Ga4SbAsP2 (I-4) | r²SCAN+rVV10 | calculated band gap Eg: 1.1 eV
Ga2SiO5 (Pnnm) | HSE | calculated band gap Eg: 4.5 eV